Computed values

At the DFT-r2SCAN level, ordered Mg2In2.5Ga0.5(001) (P-1) (t_film = 13.5 Å) shows an average nearest-neighbor distance ⟨d_NN⟩ of 2.970 Å, a vertical distance between the film's topmost and bottommost nuclei of 11.86 Å and a shortest interatomic distance of 2.916 Å.
According to DFT (LDA), a S-for-Se substitution in BaSrSe2O6 (R-3) (1 out of 8) has a theoretical maximum gap around the Fermi energy of 4.062 eV and a theoretical gap between the highest occupied and lowest unoccupied levels of 4.062 eV.
According to r2SCAN+D3(BJ), a sheet of CeH2P2O6 (P-3m1) (number of layers: 1) has an E_vac − E_VBM of 7.04 eV.
At the DFT-r2SCAN level, an Au-for-W substitution in tetragonal WO3 (P4/ncc) (1 out of 8) shows a theoretical gap between the highest occupied and lowest unoccupied levels of 0.000 eV.